| formula | system | theory | remark | σ of the initial-state Zn 1s CLS over atoms [eV] | most negative deviation of the initial-state zinc 1s binding energy from its mean [eV] | highest initial-state Zn 1s core-level shift (CLS) with respect to the atoms' mean binding energy [eV] |
|---|---|---|---|---|---|---|
| amorphous InGaZnO₄ cooled from the melt at 3 K/ps | 24 Zn atoms, defect-free quenched configuration #3 | r2SCAN | not checked against measurements; a learned potential made the glass | 0.25 | -0.49 | 0.41 |